Computed values

- Fr5HF4 (space group I4/m): HSE computed minimum direct band gap 4.42 eV, computed E_g (with SOC) 3.82 eV, computed minimum direct band gap with spin-orbit coupling 4.37 eV
- V2Ni3Pd4 (space group C2/m): r²SCAN plasma energy ħω_p 2.37 eV, rms Fermi velocity ⟨v_F²⟩^(1/2) 1.83 ×10⁵ m/s, product of electrical resistivity ρ and carrier mean free path λ 17.6 ×10⁻¹⁶ Ω m², lowest Drude plasma frequency 1.97 eV, max. plasma freq. 2.97 eV, product of bulk resistivity and mean free path (ρ_0λ) along the optimal axis 11.6 ×10⁻¹⁶ Ω m²